{"formula": "Li3Zr4Pt4In3Sn", "sg": "R3m", "xc": "r2SCAN+rVV10", "volume per atom [A^3/atom]": 17.9}
{"formula": "InAsTe (001) surface", "sg": "Pnma", "xc": "r2SCAN+rVV10", "ionization potential (IP) [eV]": 5.26}
{"formula": "NaTiO2", "sg": "P63/mmc", "xc": "r2SCAN, from the optical spectrum", "ωp,intra [eV]": 2.39}
{"formula": "defect chalcopyrite zinc aluminum telluride (100) surface", "xc": "r2SCAN", "surface energy per unit area [J/m²]": 0.43}
{"formula": "Ta2CAs2", "sg": "R-3m", "xc": "Meep, on r2SCAN", "193 nm extinction ratio as a wire-grid polarizer [dB]": 21.3, "193 nm transmittance as a wire-grid polarizer [%]": 32}
{"formula": "Y2Bi2Te", "sg": "P4/nmm", "xc": "r2SCAN", "density ρ [g/cm^3]": 7.79, "energy above the convex hull of competing phases [meV/atom]": 42, "cohesive energy per atom [eV atom⁻¹]": 4.14, "Fermi-level density of states [per eV per atom]": 0.19}
{"formula": "Na3Li3Fe2F12", "sg": "Ia-3d", "xc": "r2SCAN", "remark": "the magnetic order is undecided", "largest atomic magnetic moment [μ_B]": 4.04, "saturation magnetization [T]": 0.00, "energy of the lowest non-ferromagnetic order relative to the ferromagnetic state [meV per magnetic atom]": -1}
{"formula": "CuGa2O4", "sg": "I41/amd", "xc": "r2SCAN+U", "modulus of rigidity [GPa]": 76, "elastic modulus (E) [GPa]": 201}
{"formula": "orthorhombic strontium hafnium oxide", "sg": "Pnma", "case": "wavelength: 193, thickness: 2000, diameter: 80, bias: 5, gap: HSE06, bands: semilocal", "xc": "HSE06, with r2SCAN's spin-orbit correction", "calculated photodiode band gap [eV]": 5.75}
{"formula": "CuHg2GaS4", "sg": "I-42m", "case": "temperature: 300, mass of: Ga, mass: 114.8", "xc": "Boltzmann equation in r2SCAN, with Ga's mass set to 114.8", "directionally averaged κL at 300 K from the r2SCAN phonon BTE with one element's mass altered [W/(m·K)]": 1.24, "r2SCAN Boltzmann-transport lattice thermal conductivity κl along the best-conducting direction at 300 K after mass substitution on one element [W/(m·K)]": 1.49, "lowest directional κL at 300 K (r2SCAN, phonon BTE, mass of one element altered) [W/(m·K)]": 0.73, "ratio of maximum to minimum directional lattice thermal conductivity at 300 K from the Boltzmann transport equation with r2SCAN and an altered atomic mass for one element": 2.05, "direction-averaged κL at 300 K without isotope scattering (r2SCAN phonon BTE, modified atomic mass for one element) [W/(m·K)]": 1.24, "mean relative phonon linewidth at 300 K (BTE, r2SCAN, one element's mass changed) [%]": 4.80}
{"formula": "Cd2GaAsS2", "sg": "Cmc21", "case": "bands: hse06, direction: fastest, kelvin: 300, field: 100, length: 50, height: 1.34", "xc": "ensemble Monte Carlo (on r2SCAN's valleys corrected by HSE06, with an input set by hand)", "remark": "with an input chosen by hand", "average electron transit velocity for the first 50 nm traveled in a 100 kV/cm field [10⁷ cm/s]": 3.79, "μe along the field (Monte Carlo) [cm²/(V s)]": 1400}
{"formula": "Li2Pd2H3", "sg": "Cmmm", "xc": "r2SCAN", "density ρ [g/cm^3]": 6.22, "energy above the convex hull of competing phases [meV/atom]": 12, "Fermi-level density of states [per eV per atom]": 0.13}
{"formula": "Cu2FeRhO4", "sg": "P2/m", "case": "gap: HSE06, wavelength: 193, thickness: 500", "xc": "r2SCAN+U with independent particles and HSE06's gap, at long wavelengths", "n(0) (IPA)": 2.71, "Δn(ω→0) in the IPA": 0.153}
{"formula": "BaSrGaSbO6", "sg": "F-43m", "xc": "HSE06", "net spin moment [μB/atom]": 0.00}
{"formula": "La2Si2As2P3H", "sg": "P21", "case": "(102) surface", "xc": "r2SCAN", "surface energy per unit area [J/m²]": 0.62}
{"formula": "CaAl4ON4", "sg": "R3m", "xc": "r2SCAN", "density ρ [g/cm^3]": 3.29, "cohesive energy per atom [eV atom⁻¹]": 5.72}
{"formula": "Ba8O7", "sg": "P4/mmm", "xc": "r2SCAN+rVV10", "calculated bandgap [eV]": 0.00}
{"formula": "Ru2NbIn", "sg": "Fm-3m", "case": "temperature: 300", "xc": "Boltzmann equation in PET-MAD, on a structure that the potential relaxed and DFT didn't", "coherence fraction κC/κL at 300 K (MLIP, BTE) [%]": 1.00, "proportion of heat-carrying phonon scattering due to 4-phonon interactions at 300 K (Peierls-Boltzmann equation, machine-learning force field) [%]": 10.7, "Λ50 at 300 K (phonon BTE, MLIP) [nm]": 28.8, "lattice thermal conductivity along the a axis at 300 K from the Boltzmann transport equation with a machine learning interatomic potential [W/(m·K)]": 18.75, "κph,b (300 K, MLIP + BTE) [W/(m·K)]": 18.75, "κL along c at 300 K (MLIP-BTE) [W/(m·K)]": 18.75}
{"formula": "Tm4PtAl", "sg": "F-43m", "xc": "r2SCAN", "remark": "4f moments left out", "net spin moment [μB/atom]": 0.00}
{"formula": "zinc tantalate", "sg": "R3", "xc": "HSE06, on the structure from r2SCANh", "ε∞ (HSE06)": 4.54}
{"formula": "K2GaVO4", "sg": "Pbca", "xc": "r2SCAN+U", "remark": "the magnetic order is undecided", "largest atomic magnetic moment [μ_B]": 1.46, "saturation magnetization [T]": 0.19, "energy of the lowest non-ferromagnetic order relative to the ferromagnetic state [meV per magnetic atom]": 0.0}
{"formula": "PbTi3O7", "sg": "P21/m", "xc": "HSE06", "static εr": 48.9}
{"formula": "IrTaO4", "sg": "I41md", "xc": "r2SCANh", "net spin moment [μB/atom]": 0.00}
{"formula": "ZnBeSe2", "sg": "I-42d", "xc": "r2SCAN+rVV10", "formation energy [eV atom⁻¹]": -0.88}
{"formula": "1T-tantalum(IV) selenide", "xc": "optB86b-vdW", "net spin moment [μB/atom]": 0.00}
{"formula": "antiperovskite Mg3BiN", "xc": "r2SCAN", "modulus of rigidity [GPa]": 62, "elastic modulus (E) [GPa]": 148}
{"formula": "LaGdTi2O7", "sg": "P21", "xc": "r2SCAN+U", "formation energy [eV atom⁻¹]": -3.64}
{"formula": "La2O2Te5", "sg": "Cmcm", "xc": "r2SCAN, for the best-conducting or the mean polarisation", "energy ħω_pl of the lowest plasma resonance (highest-conductivity or mean polarisation) [eV]": 4.29}
{"formula": "SnAs", "sg": "R-3m", "xc": "HSE06", "calculated minimum direct band gap [eV]": 0.36, "density ρ [g/cm^3]": 5.28, "energy above the convex hull of competing phases [meV/atom]": 27}
{"formula": "Re3Ni", "sg": "Pm-3m", "xc": "r2SCAN", "B0 [GPa]": 356}
{"formula": "KCN3", "sg": "P1", "xc": "HSE06", "calculated bandgap [eV]": 5.37}
{"formula": "RuPt", "sg": "P-6m2", "xc": "PBEsol", "density ρ [g/cm^3]": 17.30, "energy above the convex hull of competing phases [meV/atom]": 159, "Fermi-level density of states [per eV per atom]": 1.36}